{"compound": "A15 V3Au", "space_group": "Pm-3n", "system": "germanium substituting for vanadium (Ge(V)), site fraction 1/24", "method": "PBEsol", "substitution energy [eV]": -0.1}
{"compound": "triclinic K4PdP2S8", "space_group": "P-1", "system": "nitrogen substituting for sulfur (N(S)) (site 4 of 4), site fraction 1/16", "method": "r2SCAN", "substitution energy [eV]": 2.2}
{"compound": "trigonal GeSb4S7", "space_group": "P-3m1", "system": "copper substituting for germanium (Cu(Ge)), site fraction 1/4", "method": "PET-OMAD-S (machine-learned potential)", "remark": "doubtful: it includes the strain energy of another functional's geometry", "substitution energy [eV]": 0.4}
{"compound": "rhombohedral ScBiRu2O6", "space_group": "R3", "system": "magnesium substituting for scandium (Mg(Sc)), site fraction 1/4", "method": "PBEsol", "substitution energy [eV]": 2.4}
{"compound": "CsCl-type MnPd", "system": "niobium substituting for palladium (Nb(Pd)), site fraction 1/16", "method": "PBEsol", "substitution energy [eV]": 1.4}
{"compound": "tetragonal MgGeAs2", "space_group": "I-42d", "system": "indium substituting for germanium (In(Ge)), site fraction 1/8", "method": "PBEsol", "substitution energy [eV]": 0.5}
{"compound": "monoclinic Pb7S3Se4", "space_group": "Cm", "system": "arsenic substituting for selenium (As(Se)) (site 1 of 4), site fraction 1/12", "method": "SG4", "remark": "doubtful: it includes the strain energy of another functional's geometry", "substitution energy [eV]": 1.7}
{"compound": "monoclinic LaYSiO5", "space_group": "Pc", "system": "indium substituting for silicon (In(Si)) (site 1 of 2), site fraction 1/4", "method": "PBEsol", "substitution energy [eV]": 7.3}
{"compound": "monoclinic TiGaF5", "space_group": "C2/c", "system": "scandium substituting for titanium (Sc(Ti)), site fraction 1/4", "method": "r2SCAN", "remark": "doubtful: it includes the strain energy of another functional's geometry", "substitution energy [eV]": -1.4}
{"compound": "tetragonal Ca3Ag2Zn", "space_group": "P4/mmm", "system": "scandium substituting for calcium (Sc(Ca)) (next to 4 Ag and 4 Zn), site fraction 1/12", "method": "PBEsol", "substitution energy [eV]": -0.1}
{"compound": "gamma-TiAl", "system": "copper substituting for titanium (Cu(Ti)), site fraction 1/16", "method": "PBEsol", "substitution energy [eV]": 0.8}
{"compound": "trirutile MgBi2O6", "system": "fluorine substituting for oxygen (F(O)) (site 1 of 2), site fraction 1/24", "method": "HSE06", "remark": "doubtful: it includes the strain energy of another functional's geometry", "substitution energy [eV]": -1.8}